a-InGaZnO₄ obtained at a quenching rate of 270 K ps⁻¹, O atom (bonded to 2 In, 1 Ga and 1 Zn; to 2 In and 1 Zn without the defect; 3.88 Å from the defect) at an O vacancy (charge 0; the missing O was bonded to 2 In and 1 Zn; nearest metals Zn at 1.7 Å, In at 1.9 Å, In at 2.4 Å, Zn at 2.9 Å and Zn at 3.1 Å); r²SCAN (remark: not checked against measurements; a learned potential made the glass; with the core hole its sign may differ); O 1s XPS binding energy shift (initial-state approximation) referenced to the mean of all O sites in the defect-free film 0.42 eV; initial-state contribution to the O 1s binding energy shift, referenced to the same atom with no defect present 0.55 eV